Compound; Symmetry; Theory; Lowest optical phonon at the zone centre (negative if imaginary) [cm⁻¹]
Pb2CoReO6; I4/m; SevenNet-0 (machine-learned potential); -82.02